{"compound": "ZrYBa2O6", "space_group": "No. 12", "system": "ε_biax = +0.75% in the (010) plane", "method": "DFT (LDA)", "density of states within about 0.2 eV of the Fermi level [states/eV per atom]": 1.028}
{"compound": "NiPt2Co3", "space_group": "No. 156", "method": "OFR2", "density of states within about 0.2 eV of the Fermi level [states/eV per atom]": 0.989, "spin polarisation near the Fermi level [%]": -65.05, "largest spin moment on one atom [μB]": 1.974}